Simulation summary

At the LDA on r2SCAN+rVV10 geometries level, a t-HfO₂ (110) slab in vacuum (P42/nmc, 6 cation layers) (indexed on a 3.6 × 3.6 × 5.2 Å cell, with 1 HF taken up on each face per 26 Å² cell) (remark: not checked against measurements; it may have no barrier to the lower form; the bare film was held to its symmetry; only metastable) shows an energy of adsorption on the initially bare film, per HF (negative when energetically favoured) of -2.769 eV.
According to LDA on r2SCAN+rVV10 geometries, a freestanding (001)-oriented Hf₀.₅Zr₀.₅O₂ thin film 6 cation layers thick, cut from the ferroelectric orthorhombic Pca2_1 phase (polar axis c, Hf and Zr in alternate planes, with 1 × (NH2⁻ added on the positive face and H⁺ added on the negative face) per 26 Å² cell) (remark: not checked against measurements; rough, as the bare film leaves this phase) has a NH₃ adsorption energy per pair of charges placed on the faces, relative to the clean slab (negative if exothermic) of -1.413 eV.